DFT results

According to HSE06+SOC, the junction between AlAs and Si$_{0.125}$Ge$_{0.78125}$Sn$_{0.09375}$ grown on Ge(110) (remark: this method failed a lab check: barrier for electrons) has a CBO (Si$_{0.125}$Ge$_{0.78125}$Sn$_{0.09375}$ − AlAs) of -0.0379 eV. According to HSE06+SOC, the junction between Al$_{0.1875}$Ga$_{0.8125}$N and Al$_{0.0625}$Ga$_{0.9375}$N grown on GaN(0001) has a CBO (Al$_{0.0625}$Ga$_{0.9375}$N − Al$_{0.1875}$Ga$_{0.8125}$N) of -0.131 eV, a calculated bandgap of Al$_{0.1875}$Ga$_{0.8125}$N of 3.57 eV and a calculated bandgap of Al$_{0.0625}$Ga$_{0.9375}$N of 3.35 eV. According to HSE06+SOC, the junction between Al$_{0.125}$Ga$_{0.875}$P and GaAs$_{0.0625}$P$_{0.9375}$ grown on GaP(001) has a CBO (GaAs$_{0.0625}$P$_{0.9375}$ − Al$_{0.125}$Ga$_{0.875}$P) of 0.0537 eV, a VBO (Al$_{0.125}$Ga$_{0.875}$P − GaAs$_{0.0625}$P$_{0.9375}$) of -0.130 eV, a calculated bandgap of Al$_{0.125}$Ga$_{0.875}$P of 2.23 eV and a calculated bandgap of GaAs$_{0.0625}$P$_{0.9375}$ of 2.15 eV. According to HSE06+SOC, Ge/Si0.1875Ge0.8125 on Ge0.875Sn0.125(110) has a CBO (Si$_{0.1875}$Ge$_{0.8125}$ − Ge) of -0.00653 eV, a VBO (Ge − Si$_{0.1875}$Ge$_{0.8125}$) of 0.0976 eV, a calculated bandgap of Ge of 0.335 eV and a calculated bandgap of Si$_{0.1875}$Ge$_{0.8125}$ of 0.426 eV. According to HSE06+SOC, ZnSe/CdSe on Zn0.52Cd0.48Se(110) has a CBO (CdSe − ZnSe) of -0.446 eV, a VBO (ZnSe − CdSe) of -0.120 eV, a calculated bandgap of ZnSe of 1.85 eV and a calculated bandgap of CdSe of 1.29 eV. As measured, the interface of CdSe with ZnSe has a conduction band offset of 826 meV (in size) and a valence band offset of 230 meV, or 0.23 eV (in size). According to a dielectric-dependent hybrid+SOC, β-In0.5Ga1.5O3/β-In0.25Ga1.75O3 on β-In0.5Ga1.5O3(−201) has a CBO (β-In$_{0.25}$Ga$_{1.75}$O$_3$ − β-In$_{0.5}$Ga$_{1.5}$O$_3$) of -0.0193 eV, a calculated bandgap of β-In$_{0.5}$Ga$_{1.5}$O$_3$ of 4.42 eV and a calculated bandgap of β-In$_{0.25}$Ga$_{1.75}$O$_3$ of 4.52 eV. At the HSE06+SOC level, the junction between Al$_{0.4375}$Ga$_{0.5625}$As and Al$_{0.75}$Ga$_{0.25}$As grown on GaAs(001) shows a CBO (Al$_{0.75}$Ga$_{0.25}$As − Al$_{0.4375}$Ga$_{0.5625}$As) of -0.137 eV, a VBO (Al$_{0.4375}$Ga$_{0.5625}$As − Al$_{0.75}$Ga$_{0.25}$As) of 0.183 eV, a calculated bandgap of Al$_{0.4375}$Ga$_{0.5625}$As of 1.92 eV and a calculated bandgap of Al$_{0.75}$Ga$_{0.25}$As of 1.96 eV. At the HSE06+SOC level, the junction between AlN and In$_{0.0625}$Al$_{0.9375}$N grown on Al$_{0.5}$Ga$_{0.5}$N(0001) shows a CBO (In$_{0.0625}$Al$_{0.9375}$N − AlN) of -0.438 eV, a calculated bandgap of AlN of 5.36 eV and a calculated bandgap of In$_{0.0625}$Al$_{0.9375}$N of 4.93 eV. At the HSE06+SOC level, the junction between Ge$_{0.875}$Sn$_{0.125}$ and Si$_{0.59375}$Ge$_{0.3125}$Sn$_{0.09375}$ grown on Ge$_{0.9}$Sn$_{0.1}$(001) shows a CBO (Si$_{0.59375}$Ge$_{0.3125}$Sn$_{0.09375}$ − Ge$_{0.875}$Sn$_{0.125}$) of -0.140 eV, a VBO (Ge$_{0.875}$Sn$_{0.125}$ − Si$_{0.59375}$Ge$_{0.3125}$Sn$_{0.09375}$) of 0.365 eV, a calculated bandgap of Ge$_{0.875}$Sn$_{0.125}$ of 0.280 eV and a calculated bandgap of Si$_{0.59375}$Ge$_{0.3125}$Sn$_{0.09375}$ of 0.505 eV. According to HSE06+SOC, the junction between In$_{0.125}$Ga$_{0.875}$As and GaAs grown on In$_{0.125}$Ga$_{0.875}$As(001) has a CBO (GaAs − In$_{0.125}$Ga$_{0.875}$As) of 0.137 eV, a VBO (In$_{0.125}$Ga$_{0.875}$As − GaAs) of -0.0162 eV, a calculated bandgap of In$_{0.125}$Ga$_{0.875}$As of 1.05 eV and a calculated bandgap of GaAs of 1.17 eV. At the HSE06+SOC level, the junction between Si$_{0.9375}$Sn$_{0.0625}$ and Si grown on Si(001) shows a CBO (Si − Si$_{0.9375}$Sn$_{0.0625}$) of 0.0195 eV, a VBO (Si$_{0.9375}$Sn$_{0.0625}$ − Si) of 0.257 eV, a calculated bandgap of Si$_{0.9375}$Sn$_{0.0625}$ of 0.846 eV and a calculated bandgap of Si of 1.12 eV. At the HSE06+SOC level, the junction between Ge$_{0.875}$Sn$_{0.125}$ and Si$_{0.40625}$Ge$_{0.5}$Sn$_{0.09375}$ grown on Ge(001) shows a CBO (Si$_{0.40625}$Ge$_{0.5}$Sn$_{0.09375}$ − Ge$_{0.875}$Sn$_{0.125}$) of -0.0344 eV and a VBO (Ge$_{0.875}$Sn$_{0.125}$ − Si$_{0.40625}$Ge$_{0.5}$Sn$_{0.09375}$) of 0.409 eV.